According to WC, NaInSe2 (I-42d) (remark: doubtful: it includes the strain energy of another functional's geometry) has an enthalpy of formation of -0.77 eV atom⁻¹.
According to vdW-DF2, Al3 As2 In1 N2 (Cmm2) (remark: doubtful: it includes the strain energy of another functional's geometry) has an enthalpy of formation of -0.57 eV atom⁻¹.
According to DFT (r2SCAN), Ni3 Sr2 (P-3m1) has an enthalpy of formation of -0.05 eV atom⁻¹.
According to optPBE-vdW, Hf3 Pd1 Pt1 Zr3 (R3) has an enthalpy of formation of -0.42 eV atom⁻¹.